{"compound": "F-43m CdTe(100) on I4/mmm Ba2ZrO4(001)", "method": "r2SCAN+rVV10", "ideal work of separation [J m-2]": 0.62, "d_min (film–substrate) [angstrom]": 2.17, "interface dipole potential [eV]": 2.29}
{"compound": "interface of CdS with Hg0.625Cd0.375S, strained to InP (110)", "method": "HSE06+SOC", "CBO (Hg0.625Cd0.375S relative to CdS) [eV]": -0.718, "VBO (CdS relative to Hg0.625Cd0.375S) [eV]": -0.444, "calculated band gap Eg of CdS [eV]": 2.087, "calculated band gap Eg of Hg0.625Cd0.375S [eV]": 0.924}
{"compound": "Ir3Cd on amorphous Al2O3", "method": "r2SCAN", "remark": "a learned potential made the glass", "vacuum WF of the gate electrode with the dielectric removed [eV]": 4.187, "work of separation W_sep without relaxation [J m-2]": 1.161}
{"compound": "Ti3Pt–3C-SiC (110) interface", "method": "r2SCAN with HSE06 band edges", "remark": "this method failed its lab check", "Schottky barrier Φn [eV]": 0.00, "Schottky barrier Φp [eV]": 2.22}
{"compound": "P-1 Te3SeO8(001) on F-43m BAs(110)", "method": "r2SCAN+rVV10 with HSE06 band edges", "VBO (Te3SeO8 relative to BAs) [eV]": -2.95, "CBO (Te3SeO8 relative to BAs) [eV]": -0.79}
{"compound": "Cl as an interstitial at the interface of Ti(0001) on 4H-SiC(0001)", "system": "0.76×10¹⁴ per cm²", "method": "r2SCAN", "remark": "an idealized interface; this method failed its lab check on Si and Ge", "change in n-type Schottky barrier height (doped − undoped) [eV]": 0.00}
{"compound": "LaGa2 on α-Ga2O3(0001)", "method": "r2SCAN", "interface energy [J m-2]": -1.10}
{"compound": "Ni3Hf on amorphous HfO2", "method": "r2SCAN with HSE06 band edges", "remark": "a learned potential made the glass; doubtful", "Schottky barrier Φp [eV]": 3.935}
{"compound": "monoclinic NbAs2 (10-1)/orthorhombic YAlO3 (110)", "method": "r2SCAN+rVV10", "remark": "this method failed a lab check: work of separation", "ideal work of separation [J m-2]": 0.74}
{"compound": "EuSi2–Si (100) interface, with P segregated at the interface", "method": "r2SCAN with HSE06 band edges", "remark": "this method failed its lab check", "Schottky barrier Φn [eV]": 0.43, "Schottky barrier Φp [eV]": 0.69}
{"compound": "CoPt3–3C-SiC (100) interface", "method": "r2SCAN with HSE06 band edges", "remark": "this method failed its lab check", "Schottky barrier Φn [eV]": 0.75, "Schottky barrier Φp [eV]": 1.47}
{"compound": "C40 NbGe2 (0001)/trigonal Te (10-10)", "method": "r2SCAN+rVV10", "remark": "this method failed a lab check: work of separation", "ideal work of separation [J m-2]": 1.21}